| Compound | Theory | Remark | Q along [310] (formation + migration) [eV] | Q along [-130] (formation + migration) [eV] | Activation energy in the easiest direction minus the bulk value [eV] | Difference between grain-boundary and bulk activation energies plus segregation energy (lowest-barrier direction) [eV] |
|---|---|---|---|---|---|---|
| Mo diffusion along the Σ5 (001) twist grain boundary in fcc Rh | r2SCAN | this method missed its lab check | 2.20 | 2.24 | -1.73 | -1.89 |